formula; symmetry; lab value; theory; formation energy from the elements [eV per atom]
monoclinic mercury(II) molybdate; C2/c; -; r2SCAN+D4; -1.6
cubic CaCu4Sn; F-43m; -; DFT (PBEsol); -0.2
monoclinic Hf2Te11; C2/m; -; r2SCAN+D4; -0.5
Li2HgSnSe4; Pmn21; -; r2SCAN+rVV10; -0.8
trigonal BiInTeO6; P312; -; r2SCAN meta-GGA; -1.4
PbAl4O8; C2/m; -; r2SCAN meta-GGA; -2.7
tetragonal germanium monosulfide; P4_2/n; GeS (Pnma): formation enthalpy -69 kJ/mol, or -0.358 eV/atom (298 K); r2SCAN+rVV10; -0.2
rhombohedral vanadium disulfide; R3; -; r2SCAN+rVV10; -1.0
rhombohedral ZrTaC2; R-3m; -; r2SCAN meta-GGA; -0.9
Nb12Al3C8; P63/mcm; -; r2SCAN meta-GGA; -0.7
Fe2P-type zirconium dioxide; -; ZrO2 (phase not stated): formation enthalpy -260 kcal/mol, or -3.76 eV/atom; r2SCAN meta-GGA; -3.6
tetragonal PbY7N7; P4/mmm; -; r2SCAN meta-GGA; -1.8
PbSbF7; P-1; -; r2SCAN meta-GGA; -2.6
monoclinic actinium oxide; P2_1/m; -; r2SCAN+rVV10; -3.6
rhombohedral Pb4SF6; R-3m; -; r2SCAN+rVV10; -2.2
orthorhombic Pd8AlGe2; Immm; -; r2SCAN meta-GGA; -0.5
monoclinic Ba3GaN3; P2_1/c; -; r2SCAN+rVV10; -0.7
Y2Ni3Si6; P-3m1; -; r2SCAN meta-GGA; -0.7
hexagonal KTi12Sn2Bi4Sb8; P6/mmm; -; r2SCAN+rVV10; -0.5
hexagonal Hg3Ti6N4; P6_3/mmc; -; DFT (PBEsol); -1.3
tetragonal Ba2Pd3PtTl2In2; P-4m2; -; r2SCAN meta-GGA; -0.6
tetragonal BaPb2F6; I4/mmm; -; r2SCAN+U; -3.1
Cr3Si4; I4/mmm; -; r2SCAN meta-GGA; -0.2
monoclinic ScIrO4; P2_1/c; -; r2SCAN meta-GGA; -2.1
tetragonal Cu16Be7SnGe8Te32; P-4; -; HSEsol; -0.2
trigonal ZrPt27Au17B6; P3m1; -; DFT-LDA; -0.1
rhombohedral Pb26NiS27; R3m; -; r2SCANh; -0.6
Ba6Hf3S13; P2; -; r2SCAN+rVV10; -2.1
tetragonal Ag3VS4; I-42m; -; r2SCAN+rVV10; -0.5
hexagonal Be3TaN3; P-6m2; -; r2SCAN meta-GGA; -1.2
monoclinic Cs2NaTaTe4; C2/c; -; r2SCAN+rVV10; -0.9
monoclinic Ag2CdSiO4; Pc; -; r2SCAN meta-GGA; -1.5